Calculated properties

crystal; system; functional; remark; In 3d5/2 core-electron binding energy (CEBE) from the adsorbate-free substrate's vacuum level on a scale anchored to one measured line [eV]
a-InGaZnO₄ with OH coverage of 6.9 nm⁻²; "surface In atom (bonded to 4 O, and to Cl of the adsorbate; 1.3 Å below the adsorbate-free surface's top heavy atom) beside reacted SiMe3Cl (split into C3H9Si (on O) and Cl (on In)), coverage = 0.86/nm2"; PBEsol ΔSCF on r2SCAN+rVV10 geometries; "its lab check passed, but had no case like this; one small patch, and a learned potential made the glass; the surface is metastable, as it has a lower form; its calibration, in a metal, may not carry over; other products may be lower"; 449.54